DFT results

RPBE//rev-vdW-DF2 run on atomic H on CH-precovered Ir(111) (7.8 CH/nm²), lateral cell area: 1.03 nm² (remark: the same calculation in rev-vdW-DF2 missed its lab check on clean surfaces) finished: formation energy (against H2(g)) = -0.18 eV, change in adsorption energy from the clean surface (positive if weaker) = 0.20 eV
r2SCAN run on amorphous In-Ga-Zn oxide (In:Ga:Zn = 5:1:6), Zn atom (bonded to 4 O; 3.81 Å from the defect) at an O vacancy (charge 0; the missing O was bonded to 2 In and 2 Zn; nearest metals Zn at 2.1 Å, In at 2.3 Å, Zn at 2.3 Å, In at 2.5 Å and Zn at 2.9 Å) (remark: such values missed their lab check; a learned potential made the glass; it may ionize in a larger cell) finished: quadrupole coupling C_Q of ⁶⁷Zn = -11.1 MHz, field-gradient asymmetry η = 0.65
ωB97M-V/SMD//B3LYP-D4 with 12 explicit outer waters plus a DLPNO-CCSD(T) correction found without them run on aqueous-phase deprotonation reaction [In(H3SiO4)(H2O)5]²⁺ → [In(H3SiO4)(OH)(H2O)4]⁺ + H⁺, ligand, in any protonation state: silicate (remark: the same calculation in ωB97M-V/SMD missed its lab check; the method's mean absolute error on like measurements is 1.9 log units) finished: pKa at 25 °C = 1.5
r2SCAN+rVV10 run on fluorinated β-Ga2O3 (010) surface with an F coverage of 11.6 nm⁻², reaction Ga* + 3 F* + CH3SH(g) → Ga vacancy + GaF2(SCH3)(g) + HF(g) at a top Ga atom (originally bonded to 3 F and 2 O), A = 1.37 nm² per surface cell (remark: this method missed its lab check on which materials etch; the surface is metastable, as it has a lower form) finished: overall reaction energy per atom removed = 4.67 eV
optB88-vdW//r2SCAN+rVV10 run on amorphous TiO2 surface with an OH density of 4.1 nm⁻², reaction Mo(cht)(CO)3 → Mo(cht)(CO)2* + CO (Mo(cht)(CO)3 = tricarbonyl(cycloheptatriene)molybdenum), slab cell with a surface area of 1.46 nm² (remark: r2SCAN+rVV10 missed its lab check on barriers; one patch of a glass that a learned potential made) finished: activation barrier (from the adsorbed state) = 1.66 eV, transition-state energy (relative to the separated reactants) = 0.47 eV
r2SCAN ΔSCF on r2SCAN+rVV10 geometries run on hydroxylated α-cristobalite SiO2(101) (single silanols, 4.9 OH/nm²), N atom (in C8H19MoN2; bonded to C and Mo; accepting an H bond from O; one of 2 alike) of the adsorbed product of the step O-Mo(NtBu)2(NMe2)* → O-MoH(NtBu)2* + MeN=CH2 (earlier: Mo(NtBu)2(NMe2)2 binds at O-H and loses NMe2 as HNMe2), adsorbed at a surface density of 0.61 × 10¹⁴ per cm² (remark: not checked against measurements; the product may have lower forms) finished: core-level N 1s binding-energy shift (relative to N bonded to C and Mo in gaseous Mo(NtBu)2(NMe2)2) = 0.85 eV, initial-state part of the N 1s shift (relative to N bonded to C and Mo in gaseous Mo(NtBu)2(NMe2)2) = 1.17 eV, final-state (screening) part of the N 1s shift (relative to N bonded to C and Mo in gaseous Mo(NtBu)2(NMe2)2) = -0.32 eV
LDA run on m-HfO2 (P21/c) with Zr on 75% of cation sites, arranged so the dopants fill neighbouring cation planes in turn, the planes normal to the polar phase's b axis, σ = 0, Zr24Hf8O64 supercell finished: mean static permittivity (at fixed strain) = 19.0, lowest principal static permittivity (at fixed strain) = 15.5, middle principal static permittivity (at fixed strain) = 19.7, highest principal static permittivity (at fixed strain) = 21.7
HSE06 run on CuAu-I Ga0.5Al0.5As, Cl_As center, ordered phase of the alloy (remark: a further charge may be stable) finished: highest stable charge = 2 e, lowest stable charge = 0.00 e